V_O + 2F defect close to the a-HfO<sub>2</sub>/1L-WS<sub>2</sub> interface, 1.1 Å deep in a-HfO<sub>2</sub>, measured from interface 1 by r2SCAN+rVV10 (remark: one site in one model; the defect moves or rebonds away from this site; a lower structure may be missing; not checked against measurements) -> binding energy (positive if bound) relative to 2 separate atoms of interstitial F 5.1 Å into the amorphous HfO2 (Fermi level at the VBM of monolayer WS2) 2.90 eV, binding energy (positive if bound) relative to 2 separate atoms of interstitial F 5.1 Å into the amorphous HfO2 (Fermi level at mid-gap of monolayer WS2) 2.90 eV, binding energy (positive if bound) relative to 2 separate atoms of interstitial F 5.1 Å into the amorphous HfO2 (Fermi level at the CBM of monolayer WS2) 2.90 eV